We ran r2SCAN meta-GGA on Pb3MgS4 (P3m1) and found that its hole conductivity effective mass (directional harmonic mean) is 0.838 m0. When AlInZnSe2S2 (C2) is calculated with r2SCAN+rVV10, the atomic volume is 23.9 Å^3/atom.